Simulation summary

tetragonal Mn2IrRh2PtAl2 (space group P-4m2), P-4m2-ordered, unlike-pair fraction 33%; HSE06; DOS within ~0.4 eV of EF: 0.135 states/eV per atom; spin polarization near EF: 17.40 %; largest single-site spin moment (m_max): 4.182 μ_B
orthorhombic ZrRuSi (space group Ima2); r2SCAN+SOC; DOS within ~0.4 eV of EF: 0.382 states/eV per atom
tetragonal HfCo4Ge6 (space group I-42m), under uniaxial strain of +1% in the [110] direction, other dimensions fixed; LDA; DOS within ~0.4 eV of EF: 0.524 states/eV per atom
tetragonal ordered MnAu5Al0.5In0.5 (space group I4/mmm), spin-polarized, FM; AM05; DOS within ~0.4 eV of EF: 0.441 states/eV per atom; spin polarization near EF: -33.09 %; largest single-site spin moment (m_max): 4.101 μ_B
trigonal MgHf2Ni4Al (space group P-31m); r²SCAN; DOS within ~0.4 eV of EF: 0.601 states/eV per atom; E − E(P-3m1 ordering): -1.457 meV per atom
TaNi3AlGa (space group Pmma); SG4; DOS within ~0.4 eV of EF: 0.675 states/eV per atom
orthorhombic In3B3N4P2 (space group Amm2), P = 15 GPa; rev-vdW-DF2; DOS within ~0.4 eV of EF: 0.235 states/eV per atom
tetragonal Fe3Co4Si (space group P4/mmm); MS-PBEl; DOS within ~0.4 eV of EF: 0.490 states/eV per atom; spin polarization near EF: -35.67 %; largest single-site spin moment (m_max): 3.005 μ_B
monoclinic MoSeTe (space group Pm), (001) in-plane biaxial strain of -1%; optB88-vdW; DOS within ~0.4 eV of EF: 0.317 states/eV per atom
trigonal Ga2SbNAs2 (space group P3m1), cell parameters taken from Ga2AlNAs2; r2SCAN+D4; DOS within ~0.4 eV of EF: 0.356 states/eV per atom
cubic WGa12 (space group Im-3); PBEsol; DOS within ~0.4 eV of EF: 0.318 states/eV per atom
orthorhombic NbPt (space group Pnma), cell parameters taken from NbCo; OFR2; DOS within ~0.4 eV of EF: 0.651 states/eV per atom
orthorhombic Fe2Pd6Au (space group Fmmm), magnetic moments reversed on every other (110) plane; PBEsol; DOS within ~0.4 eV of EF: 1.045 states/eV per atom; largest single-site spin moment (m_max): 3.208 μ_B; energy difference E − E(FM start): 88.80 meV per Fe atom
URe2 (space group P63/mmc), +1% uniaxial strain along [0001]; r²SCAN; DOS within ~0.4 eV of EF: 1.647 states/eV per atom; elastic strain energy: 0.834 meV per atom; stress along the uniaxial loading direction (positive for tension): 1.662 GPa
rhombohedral VIn3O6 (space group R3), magnetic moments reversed on every other (10-11) plane; mBEEF (remark: doubtful: the average over energy may be far from the value at the Fermi level itself, and can even change the other way); DOS within ~0.4 eV of EF: 0.320 states/eV per atom
orthorhombic FeAu2In (space group Pmmm), uniaxial strain ∥ [100]: -1.5%; HSE03 (remark: doubtful); DOS within ~0.4 eV of EF: 0.307 states/eV per atom; largest single-site spin moment (m_max): 3.333 μ_B; elastic strain energy: 0.608 meV per atom; stress along the uniaxial loading direction (positive for tension): -0.845 GPa